Ti2SbS (#160), neutral Sb vacancy (VSb), 52-atom cell, from the pure elements
functional: LDA
remark: doubtful: it includes the strain energy of another functional's geometry
formation enthalpy: 2.42 eV

MgZr3Ti2 (P4/mmm), neutral Zr-on-Mg antisite, 24-atom cell, from the pure elements
functional: PBEsol
formation enthalpy: 0.73 eV

Ti4GeC2P (P-6m2), neutral C vacancy, 32-atom cell, from the pure elements
functional: SevenNet-0 (machine-learned potential)
formation enthalpy: 2.58 eV

MgZnO2 (P-421m), neutral Zn-on-Mg antisite (site 2 of 2), 32-atom cell, from the pure elements
functional: LDA
remark: doubtful: it includes the strain energy of another functional's geometry
formation enthalpy: 2.09 eV

RhCu2Al3 (#164), neutral interstitial N atom (N_{i}), 36-atom cell, from the pure elements
functional: r2SCAN+D3(BJ)
formation enthalpy: 0.93 eV

Sr2Pt3InGe4 (#115), neutral antisite Pt on the Ge sublattice (PtGe) (site 2 of 3), 30-atom cell, from the pure elements
functional: r²SCAN
formation enthalpy: 0.56 eV

La3IrPd2Sn3 (#189), neutral interstitial La (La_{i}), 27-atom cell, from the pure elements
functional: r2SCAN+SOC
remark: doubtful: it includes the strain energy of another functional's geometry
formation enthalpy: 5.16 eV

Ti2Mn2Ir2ZnAl (#115), neutral Al vacancy (VAl), 32-atom cell, from the pure elements
functional: PBEsol
formation enthalpy: 3.75 eV

Rb2NbBr4I2 (#139), neutral I vacancy (VI), 36-atom cell, from the pure elements
functional: r²SCAN
remark: doubtful: a missing or small moment may come from starting with too little spin, or none
formation enthalpy: 2.19 eV

Y2Sc5InN8 (C2/m), neutral N vacancy (next to 3 Sc and 3 Y), 32-atom cell, from the pure elements
functional: HSE06
remark: doubtful: it includes the strain energy of another functional's geometry
formation enthalpy: 3.94 eV

GaAl3P2As2 (#156), neutral Al vacancy (VAl) (next to 1 As and 3 P), 32-atom cell, from the pure elements
functional: WC
remark: doubtful: it includes the strain energy of another functional's geometry
formation enthalpy: 4.56 eV

Ru5Pt3 (#35), neutral antisite Pt on the Ru sublattice (PtRu) (next to 6 Pt and 6 Ru), 32-atom cell, Ru-rich
functional: TM
remark: doubtful: it includes the strain energy of another functional's geometry
formation enthalpy: 0.14 eV

Hf3TaSe8 (#164), neutral interstitial Ta (Ta_{i}), 36-atom cell, from the pure elements
functional: rVV10
formation enthalpy: 1.24 eV

La2Pd2Cu (Immm), neutral La vacancy, 40-atom cell, from the pure elements
functional: PBEsol
formation enthalpy: 2.03 eV

Sr3Si5 (#157), neutral interstitial H atom (H_{i}), 24-atom cell, from the pure elements
functional: PBEsol
formation enthalpy: -0.03 eV

Ta2Pt9Ni (#123), neutral antisite Pt on the Ta sublattice (PtTa), 24-atom cell, from the pure elements
functional: PBEsol
formation enthalpy: 3.03 eV